Computed values

Compound & Symmetry & Functional & Remark & Result \\
\hline
Ag2 Nb4 O11 & Cc, monoclinic & DFT-r2SCAN & - & shear modulus 38 GPa; Young's modulus 106 GPa \\
PrAsO$_{4}$ (praseodymium(III) arsenate) & I4$_{1}$/a, tetragonal & DFT-HSE06 & without spin-orbit coupling & least vertical distance from the electrons' band to the next, near its edge, in HSE06, up to 5 eV 0.91 eV \\
Mn2 Se6 Ta1 & P$\bar{3}$1m, trigonal & DFT-r2SCAN & - & shear modulus 16 GPa; Young's modulus 41 GPa \\
Be1 O2 Zn1 & I$\bar{4}$2d, tetragonal & the study of doping limits (r2SCAN, against HSE06's band edges) & - & n-type doping limit below the conduction-band bottom 0.04 eV; p-type doping limit above the valence-band top 0.48 eV; lower doping limit 0.04 eV \\